Simulation summary

formula, symmetry, system, experiment, theory, remark, result
substitutional NH2 on the Te site in a freestanding 2H-MoTe2 monolayer, -, -, -, rev-vdW-DF2, such values missed their lab check, transition level above valence band (+1/0) 0.73 eV; transition level below conduction band (+1/0) 0.38 eV; transition level relative to the vacuum level (+1/0) -4.35 eV
diamond-cubic Ge, Fd-3m, "Fe on Ge's site, in its lowest form at each charge", "Ge (Fd-3m): defect level above the valence band = 0.34 eV (for Fe, double acceptor, first ionization)", DFT-r2SCAN, the spin is unsure; one charge would lose its carrier to a band, transition level above valence band (-1/-2) 0.50 eV; pressure coefficient of the transition level's height above the valence band (-1/-2) 5 meV/GPa; pressure coefficient of the transition level's depth below the conduction band (-1/-2) 42 meV/GPa
rhombohedral AlLaO3, R-3c, substitutional Ge impurity at the La site, -, r²SCAN with HSE06 band edges, r2SCAN misplaces the host's 4f levels; the host's gap may be too narrow; this method missed its lab check, transition level above valence band (+1/-1) 2.01 eV; transition level below conduction band (+1/-1) 3.31 eV
N5Ta3, Cmcm, "substitutional Pt impurity at the Ta site, 8f Wyckoff site, 6 N neighbours, mean distance 2.09 Å", -, r²SCAN with HSE06 band edges, "spin-orbit coupling matters here, and is left out; less sure for a partly filled d or f shell; a charge may not be stable", transition level above valence band (-1/-3) 2.11 eV; transition level below conduction band (-1/-3) 0.16 eV